Crystal & Space group & System & Theory & Remark & Result & lab value \\
\hline
PrCr2Al20 & Fd-3m & - & r²SCAN & - & density 3.48 g/cm³; energy above competing phases 13 meV/atom; states at Fermi level 0.42 per eV per atom & - \\
PdCd4 & Im-3m & - & r²SCAN & - & formation energy -0.2 eV per atom & - \\
Cd15TaO8Te8 & P1 & - & r²SCAN & - & net magnetic moment 0.0 μB per atom & - \\
ZnInON(11-20) surface & P3m1 & - & r²SCAN+rVV10 & - & surface energy 1.4 J/m² & - \\
BaFe2Si2 & I4/mmm & - & r²SCAN & - & volume 20 Å³ per atom & - \\
AgHg2GaTe4 & I-42m & - & HSE & - & formation energy -0.3 eV per atom & - \\
SiO2 & Pm-3m & - & r²SCAN & - & net magnetic moment 0.0 μB per atom & - \\
Mg15Hf48GeN16 & Fmm2 & - & r²SCAN & - & volume 18 Å³ per atom & - \\
CaGa2Te4 & I422 & - & HSE & - & calculated least direct gap 1.12 eV; calculated band gap with spin-orbit coupling 0.58 eV & - \\
RbYTe2(10-10) surface & P6_3/mmc & - & r²SCAN+rVV10 & - & surface energy 0.5 J/m² & - \\
BaS & Pm-3m & - & HSE & - & calculated band gap 2.4 eV & BaS (rock salt, Fm-3m): band gap 3.8 eV (indirect) \\
PdGeTe4 & P2/m & - & r²SCAN+rVV10 & - & density 7.47 g/cm³; energy above competing phases 23 meV/atom; cohesive energy 3.26 eV/atom; states at Fermi level 0.42 per eV per atom & - \\
NpH3CPO5 & P-1 & - & r²SCAN+rVV10 & - & largest atomic moment 0.77 μB; magnetisation 0.00 T; lead of parallel spins over the best other order -1 meV per magnetic atom & - \\
ZrOTe & P4/nmm & - & HSE & - & calculated least direct gap 1.50 eV & - \\
aeschynite-type CaTa2O6 & - & - & r²SCAN & - & shear modulus 85 GPa; Young's modulus 213 GPa & - \\
RbBS2 & R-3c & - & HSE & - & calculated least direct gap 3.83 eV; calculated band gap with spin-orbit coupling 3.83 eV & - \\
Sn4Se3S & R3m & - & HSE & - & volume 28 Å³ per atom & - \\
Zr5CuBi3(10-10) surface & P6_3/mcm & - & RPBE & - & adsorption energy of H by RPBE -0.91 eV; adsorption energy of OH by RPBE -1.805 eV; adsorption energy of H less that of OH by RPBE 0.89 eV & - \\
ZrCuSn(112) surface & Pnma & - & r²SCAN+rVV10 & - & work function 4.3 eV & - \\
tetragonal scheelite BiVO4 & - & - & HSE & - & calculated least direct gap 3.49 eV; density 7.08 g/cm³; energy above competing phases 25 meV/atom & BiVO4 (pucherite, Pbcn): density 6.63 g/cm³ (calculated from unit cell, X-ray) \\
double perovskite NaLaMgTeO6 & - & - & r²SCAN+rVV10 & - & density 5.69 g/cm³; energy above competing phases -24 meV/atom; cohesive energy 5.15 eV/atom & - \\
Cd3(BO3)2(110) surface & P-1 & - & r²SCAN+rVV10 & - & surface energy 1.0 J/m² & - \\
HfMoSi(101) surface & Pnma & - & r²SCAN & - & work function 3.9 eV & - \\
Ni5Ge2 & P63cm & interstitial P & r²SCAN & with one Ge atom pushed out of its site, with the framework broken & binding energy of one added P atom 0.40 eV & - \\